Calculated properties

Calculations on the Te-Se pair (Te(Si)–Se(Si)) in diamond cubic Si (Fd-3m) (μ_tot(q = +1) = 1 μB, μ_tot(q = 0) = 0 μB) with r²SCAN (remark: depends on the cell's size; such values missed their lab check) yield an emission linewidth at 0 K for electron capture by the +1 charge state of 0.03 eV and a photoluminescence linewidth at 0 K for recombination of a valence-band hole with the defect in charge state 0 of 0.03 eV.

With r2SCAN+rVV10, we obtain for Sn-alloyed polar Pca2₁ HfO₂ with Sn on 6.25% of cation sites ((001) film, ε_xx = ε_yy = 0%, single SQS cell (Hf₃₀Sn₂O₆₄)) a theoretical density of 10.365 g/cm³ and an effective frequency of the polar lattice vibrations of 310 1/cm.

Calculations on an O atom (bonded to 3 Ga; 2.34 Å from the defect) at an O vacancy holding one H (charge -1; as H on metal; the missing O was bonded to 2 Ga and 2 Zn; nearest metals Zn at 1.6 Å, Ga at 1.8 Å, Ga at 2.1 Å, Zn at 2.2 Å and Ga at 3.2 Å) in amorphous gallium zinc oxide with an atomic Ga:Zn ratio of 5:1 with LAK on r2SCAN geometries (remark: such values missed their lab check; a learned potential made the glass; metals trap two of the electrons) yield a C_Q (e²qQ/h) of ¹⁷O of -5.39 MHz.

With r2SCAN with half a core hole, we obtain for an O atom (neighbours Ga at 1.82 Å (which has 4 O), In at 2.08 Å (5 O), In at 2.11 Å (4 O); 2.57 Å from the defect) at an O vacancy (charge 0; the missing O was bonded to 2 In and 1 Ga; nearest metals In at 1.3 Å, In at 1.9 Å, Ga at 2.6 Å, Zn at 3.1 Å and In at 3.9 Å) in In-Ga-Zn oxide (amorphous, 4:1:1 metal atomic ratio) (remark: such values missed their lab check; a learned potential made the glass) a change in oxygen K-edge X-ray absorption onset energy from that of the same atom without the defect of -0.16 eV and a ΔE_centroid (O K-edge XAS, relative to the same atom without the defect) of -0.33 eV.

With GGA-PBEsol, we obtain for randomly placed Nb atoms on Mo sites in Mo (Im-3m) (6.0 per 100 lattice sites) a shortest Nb–Nb distance of 2.74 angstrom, a d_min(Nb–Mo) of 2.68 angstrom and a shortest Mo–Mo distance of 2.66 angstrom.

With r²SCAN, we obtain for Al on Hf's site in HfB2 (P6/mmm) (rich limits set by the pure elements or spontaneous vacancies, ignoring other compounds) (remark: not checked against measurements; may not be converged with the cell's size) an Al impurity formation energy in the Hf-rich limit, referenced to bulk Al of 3.62 eV and an Al impurity formation energy in the B-rich limit, referenced to bulk Al of 0.41 eV.

Calculations on 3-atom In cluster on the Ag(111) surface (most stable flat-lying geometry) with r2SCAN+rVV10 yield a shortest In-In distance in the cluster of 2.99 angstrom, a distance to the nearest surface Ag atom of 2.81 angstrom, a Bader charge transfer from the cluster to the support (positive when the cluster loses electrons) of 0.72 e, a Σm_Hirshfeld over the cluster atoms (spin only) of 0.0 μ_B and a cluster–substrate binding energy excluding the relaxation of the detached cluster (positive = bound) of 5.01 eV.

With HSE, we obtain for Ga-site Co (Co(Ga)) in beta-Ga₂O₃ (C2/m) (on Ga bonded to 6 O at 2.00 Å on average, magnetization 2 μB per cell at charge 0 and 3 μB per cell at charge -1, not the lowest-energy form at charge 0) (remark: a lower electronic state was found; the host also self-traps holes; such values missed their lab check) a photoluminescence linewidth at 0 K for recombination of a valence-band hole with the defect in charge state -1 of 0.56 eV.

Calculations on the H-Ta pair (Hᵢ–Ta(Hf)) in ordered Hf₀.₅Zr₀.₅O₂ (Pc) (μ_tot(q = +2) = 0 μB, μ_tot(q = +1) = 1 μB) with HSE (remark: one charge is never the lowest (negative U); the pair isn't bound at some charges; from an extrapolated curve; such barriers missed their lab check, and real ones can be far lower) yield a classical electron trapping barrier from configuration-coordinate potential energy curves, defect charge +2 before capture of 0.03 eV.

With ωB97M-V/SMD//B3LYP-D4, we obtain for Ge–Si bond cleavage in Ge(SiH₃)(OH)₂-SiH₃ (a cluster model of SiGe) by OH⁻ in aqueous solution (with 6 extra explicit water molecules and 1 M etchant, via an associative route) (remark: this method missed its lab check) an electronic energy of the pre-reaction complex with respect to the separated reactants of -63.6 kJ mol⁻¹, a ΔE_el(separated reactants → TS1, Ge–O formation + 2 H transfers) of -32.6 kJ mol⁻¹, an electronic energy ΔE of the first intermediate (an adduct) with the separated reactants as zero of -52.4 kJ mol⁻¹, an electronic energy ΔE of the second TS (rupture of the Ge–Si bond) measured from the separated reactants of 2.4 kJ mol⁻¹, an electronic energy of the post-cleavage intermediate Int2 (new ligand on the central atom) relative to the separated-reactant asymptote of 1.4 kJ mol⁻¹ and an electronic energy ΔE of the third TS (transfer of H) measured from the isolated reactants of 16.3 kJ mol⁻¹.

With r2SCAN + transition-state theory with a kT/h prefactor, we obtain for a Si dangling bond back-bonded to two C and one O near the SiO₂/3C-SiC(001) interface (0.8 Å into the 3C-SiC from interface 2, total charge 0, reaction: Si• + H2 → Si-H + H) (remark: one path at one site in one model; the same calculation in HSE06 missed its lab check) a common logarithm of the forward rate coefficient in s⁻¹, with zero-point correction, at 125 °C of -2.2 and a common logarithm of the forward rate coefficient in s⁻¹, with zero-point correction, at 400 °C of 4.2.

Calculations on a C atom (bonded to 2 H, N and C; one of 4 alike) of intact adsorbed SiH2(NEt2)2 on SiO₂ (amorphous, dried, strained and exposed Si, free OH: 1.4/nm²) (adsorption density 0.69 nm⁻²) with HSE06 ΔSCF on r2SCAN+rVV10 geometries (remark: its lab check passed, but had no case like this; one small patch, and a learned potential made the glass; the surface is metastable, as it has a lower form; at best metastable, as a reacted form is lower) yield a C 1s core ionization energy (relative to the vacuum level of the surface with no adsorbate, calibrated using one experimental peak) of 292.13 eV.

Calculations on a free-standing (100) film of 6 cation layers cut from polar orthorhombic (Pca21) ZrO2 (polar axis c, 1×2 cell, bare, doped with 2 Nd for Zr and 1 O vacancy per 51 Å² cell, dopants in the outermost cation layer) with one-shot HSE06 on r2SCAN+rVV10 orbitals and geometries (remark: the same calculation in r2SCAN+rVV10 missed its lab check; the doped film is only metastable; the doped film is only metastable with the dopants in the middle) yield a ΔE_seg from the slab center, negative if favorable of -0.786 eV per Nd.

With RPBE//r2SCAN+rVV10, we obtain for the reaction Ga(CF3COO)2* + F* → Ga vacancy + GaF(CF3COO)2(g) at a top Ga atom (originally bonded to 5 F) on 5-coordinated surface site of GaF₃ (01-12) (surface unit cell of 2.01 nm²) (remark: not checked against measurements; a state may be metastable) an energy required for desorption of the etch product of 1.50 eV.

Calculations on an ordered monolayer of the thiol C18H38S (R-SH → RS* + H*, R = octadecyl, H* on a surface anion) on unpassivated (0001) face of hexagonal La₂O₃ (packing density 4.99 molecules/nm², 2 per supercell) with rev-vdW-DF2 (remark: not checked against measurements; includes a rearrangement of the surface) yield an energy of reaction per attached molecule starting from the unfunctionalised substrate and the gas (negative if downhill) of -1.95 eV and a SAM formation energy per area vs the unfunctionalized surface and gas-phase precursor (favorable when negative) of -9.7 eV/nm².

With RPBE ΔSCF on r2SCAN+rVV10 geometries, we obtain for a surface Cu atom (bonded to 9 Cu, and to Cl of the adsorbate; 0.1 Å above the adsorbate-free surface's top heavy atom; one of 3 alike) beside the adsorbed product of the step AlCl3 → AlCl2* + Cl* on adsorbate-free Cu(111) (adsorption density 1.14 nm⁻²) (remark: its lab check passed, but had no case like this; the product may have lower forms) a Cu 2p3/2 binding energy (referenced to the Fermi level, calibrated to one measured line) of 932.55 eV and a Cu 2p3/2 CLS relative to the substrate component of -0.26 eV.